First-principles data

HSE06 predicts that the Cs2NpBr6 (111) surface (space group Fm-3m, No. 225) (d_slab = 12.7 Å) has a valence band maximum below the vacuum level of 7.09 eV.
HSEsol predicts that a (11-20)-oriented slab of Y2CF2 (≈7-Å-thick layer with the outermost Y substituted by Bi, indices in the ordered crystal's lattice basis) has a valence band maximum below the vacuum level of 4.10 eV.
PBEsol gives the Cd3ZnS3Se (010) surface (space group Cm, No. 8) (d_slab = 8.1 Å) a valence band maximum below the vacuum level of 6.05 eV.
r2SCAN gives the (0001) surface of SrAg2S2 (space group P-3m1) (13.8 Å film) a valence band maximum below the vacuum level of 4.71 eV.
PBEsol gives the MgZn3O4 (110) surface (space group Cmcm, No. 63) (d_slab = 11.0 Å) a valence band maximum below the vacuum level of 5.47 eV.
WC predicts that the Rb2MgCl2I2 (100) surface (space group I4/mmm, No. 139) (d_slab = 12.7 Å) has a valence band maximum below the vacuum level of 5.31 eV.
mBEEF predicts that the (110) surface of Ba2SrSeO6 (space group Fm-3m) (5.9 Å film) has a valence band maximum below the vacuum level of 4.45 eV.
PBEsol gives the Tl2S2Te (110) surface (space group Cmc21, No. 36) (d_slab = 5.9 Å) a valence band maximum below the vacuum level of 4.61 eV.
HSEsol+SOC gives the NaBGeO4 (100) surface (space group I-4, No. 82) (d_slab = 12.1 Å) a valence band maximum below the vacuum level of 7.61 eV.
PBEsol gives the Gd2SCl4 (001) surface (space group C2/c, No. 15) (d_slab = 6.8 Å) a valence band maximum below the vacuum level of 5.57 eV.
HISS gives the (11-20) surface of Na4CdAs2 (space group R-3m) (5.1 Å film) a valence band maximum below the vacuum level of 3.57 eV.
PBEsol gives the Ca5ZnO6 (010) surface (space group C2/m, No. 12) (d_slab = 14.9 Å) a valence band maximum below the vacuum level of 3.45 eV.
r2SCAN+rVV10 predicts that a sheet of HfTeSe4 has a valence band maximum below the vacuum level of 5.80 eV.
r2SCAN predicts that the AgAlO2 (100) surface (space group Pna21, No. 33) (d_slab = 13.4 Å) has a valence band maximum below the vacuum level of 5.45 eV.
TASK predicts that a nanosheet of Mg2BrI3 (space group Pm, No. 6) (3 monolayers) has a valence band maximum below the vacuum level of 6.80 eV.
r2SCAN gives the SiSn (110) surface (space group P4322, No. 95) (H-terminated 8.5 Å slab) a valence band maximum below the vacuum level of 4.74 eV.